Crystal; Space group; Case; Functional; Result
ScIn3N4; Pm-3m; -2.4% uniaxial strain along [111]; PET-MAD-S 1.6 (machine-learned potential); "energy relative to the unstrained cell 7.280 meV/atom; uniaxial stress, positive in tension -7.827 GPa"
Na4PtPdC4; P-3m1; -; PET-OMat-S (machine-learned potential); formation energy -0.06 eV/atom